Calculated properties

* reaction MoCp2Cl2* → MoCp2Cl* + Cl* on Mo(110) precovered with 11.4 Si per nm², slab cell with a surface area of 1.75 nm²: harmonic transition-state theory on r2SCAN+rVV10//rev-vdW-DF2 (remark: the same calculation in rev-vdW-DF2 missed its lab check on clean surfaces' barriers; the surface itself rearranges; may be too fast, as any rise to the separated fragments isn't counted) log10 of the rate constant of the forward reaction in s⁻¹ at 200 °C 10.0, log10 of the rate constant of the forward reaction in s⁻¹ at 300 °C 10.6, log10 of the rate constant of the forward reaction in s⁻¹ at 400 °C 10.9
* elementary step cyclo[C(CH2)CHCHCHCH]* + O* -> cyclo[C(CH)CHCHCHCH]* + OH* on the Rh(100) surface: harmonic transition-state theory on optB88-vdW//rev-vdW-DF2 (remark: the same calculation in rev-vdW-DF2 missed its lab check on barriers) log10 of the forward reaction rate per site in s⁻¹ at unit coverages and 200 °C -1.9, log10 of the forward reaction rate per site in s⁻¹ at unit coverages and 300 °C 0.6, log10 of the forward reaction rate per site in s⁻¹ at unit coverages and 400 °C 2.4, log10 of the reverse rate constant in s⁻¹ at 300 °C, per site at unit coverages 3.5
* SiCl3N(CH3)2* → N(CH3)2* + SiCl3* on the Si-terminated HfSi(210) surface (b < c < a): harmonic transition-state theory on RPBE//rev-vdW-DF2 (remark: only an estimate, as no saddle converged; further bonds break past the saddle; the reactant is unbound in this method, so this means little) log10 of the rate constant of the forward reaction in s⁻¹ at 200 °C 9.2, log10 of the rate constant of the forward reaction in s⁻¹ at 300 °C 9.7, log10 of the rate constant of the forward reaction in s⁻¹ at 400 °C 10.1
* the reaction SiH3Cl* → SiH3* + Cl* on Ni/Si-terminated NiSi(111) precovered with 8.6 CO per nm², 1.16 nm² cell: harmonic transition-state theory on rev-vdW-DF2 (remark: this method missed its lab check on clean surfaces' barriers; the surface itself rearranges; the barrier may be too high, as the path starts above the reactants' lowest state; the layer rearranges into a higher form than its reference, and a lower one may exist) log10 of the rate constant of the forward reaction in s⁻¹ at 200 °C -10.1, log10 of the rate constant of the forward reaction in s⁻¹ at 300 °C -6.3, log10 of the rate constant of the forward reaction in s⁻¹ at 400 °C -3.7
* Mo(CO)6* dissociation to Mo(CO)5* + CO* on β-Mo2N(001) (Mo/N termination): harmonic transition-state theory on rev-vdW-DF2 (remark: this method missed its lab check on barriers; only an estimate, as no saddle converged) log10 of the rate constant of the forward reaction in s⁻¹ at 200 °C 9.3, log10 of the rate constant of the forward reaction in s⁻¹ at 300 °C 9.9, log10 of the rate constant of the forward reaction in s⁻¹ at 400 °C 10.4, log10 of the reverse rate constant in s⁻¹ at 300 °C, per site at unit coverages -3.9, base-10 logarithm of the reactive sticking coefficient at 300 °C 0.0
* the reaction N2O* → N2* + O* on Ru(0001) precovered with 2.5 acac per nm², 1.59 nm² cell, acac: acetylacetonate: harmonic transition-state theory on rev-vdW-DF2 (remark: this method missed its lab check on clean surfaces' barriers) log10 of the rate constant of the forward reaction in s⁻¹ at 200 °C 12.1, log10 of the rate constant of the forward reaction in s⁻¹ at 300 °C 12.4, log10 of the rate constant of the forward reaction in s⁻¹ at 400 °C 12.5, log10 of the reverse rate constant in s⁻¹ at 300 °C, per site at unit coverages -11.2, log10 of the reactive sticking coefficient at 300 °C, neglecting site blocking by the layer 0.0
* reaction Ir(EtCp)(cod)* + O* → Ir(cyclo[C(CHCH3)CHCHCHCH])(cod)* + OH* on Ir(211) precovered with 7.7 O per nm², 1.82 nm² cell, cod: 1,5-cyclooctadiene: harmonic transition-state theory on rev-vdW-DF2 (remark: this method missed its lab check on clean surfaces' barriers; may be too fast, as any rise to the separated fragments isn't counted) log10 of the forward reaction rate per site in s⁻¹ at unit coverages and 200 °C 6.0, log10 of the forward reaction rate per site in s⁻¹ at unit coverages and 300 °C 7.3, log10 of the forward reaction rate per site in s⁻¹ at unit coverages and 400 °C 8.2
* *CHOH → *CH + *OH on the Al-terminated (100) facet of NiAl: harmonic transition-state theory on RPBE//rev-vdW-DF2 log10 of the rate constant of the forward reaction in s⁻¹ at 200 °C 12.1, log10 of the rate constant of the forward reaction in s⁻¹ at 300 °C 12.3, log10 of the rate constant of the forward reaction in s⁻¹ at 400 °C 12.5, log10 of the reverse rate constant in s⁻¹ at 300 °C, per site at unit coverages -7.1